Computed values

Sr2YTaO6 (I4/m, No. 87)
functional: DFT (r2SCAN)
electron effective mass m*: 0.86 m_e

NaZnCrO4 (I-4, No. 82)
functional: r2SCAN+U
electron effective mass m*: 5.10 m_e